{"compound": "MgO", "system": "complex of a Ga-on-Mg substitution and a N-on-O substitution (Ga_Mg–N_O), charge -1, spin 1/2, about C4v symmetry, nucleus: Ga with 1 N at 1.90 Å and 4 O at 2.22 Å, part of the defect and with the most spin", "method": "PBEsol on HSE06 geometries", "remark": "this charge is never the stable one", "quadrupole coupling eQVzz/h of ⁶⁹Ga [MHz]": -54.5, "net spin on the atom (in its Voronoi cell) [electrons]": 0.312}
{"compound": "monoclinic ZrO2", "space_group": "P21/c", "system": "Nb on Zr's site next to interstitial F, charge -1, spin 1/2, about C1 symmetry, nucleus: Zr with 7 O at 2.05 to 2.30 Å, 3.38 Å from the atom with the most spin", "method": "PBEsol on HSE06 geometries", "remark": "not checked against measurements", "quadrupole coupling eQVzz/h of ⁹¹Zr [MHz]": -33.8}
{"compound": "rutile TiO2", "space_group": "P42/mnm", "system": "Tc-on-Ti substitution (Tc_Ti), charge +1, spin 1, about C2 symmetry, nucleus: Ti with 6 O at 1.91 to 2.07 Å, 3.63 Å from the atom with the most spin, mean of 2 alike", "method": "r2SCAN on HSE06 geometries", "remark": "not checked against measurements", "quadrupole coupling eQVzz/h of ⁴⁷Ti [MHz]": -21.9}
{"compound": "amorphous In2O3 network", "system": "reaction In-O + H2S → In-SH + H-O of one molecule with one In-O bond, lowest located in a site search for this bond type", "method": "rev-vdW-DF2 on r2SCAN+rVV10 geometries", "remark": "the same calculation in r2SCAN+rVV10 missed its lab check on reaction energies; a learned potential made the glass; the search is unsure in glasses with a metal; includes a lasting rearrangement of the glass", "reaction energy (from the free gas and the empty glass, negative if favourable) [eV]": 1.13}